Calculated properties

formula & space group & case & theory & mean linear thermal expansion coefficient from 300 to 1600 K by molecular dynamics with a universal interatomic potential [ppm/°C] \\
\hline
Ti5(CN2)N5 & Pmmm & temperature: 1600 & PET-OMat & 10.9 \\